Simulation summary

According to vdW-DF-cx, Ta substituting for Ti in CaTi2O4 in Cmcm (1 in 12) (remark: doubtful: it includes the strain energy of another functional's geometry) has a ΔE_sub of 2.2 eV.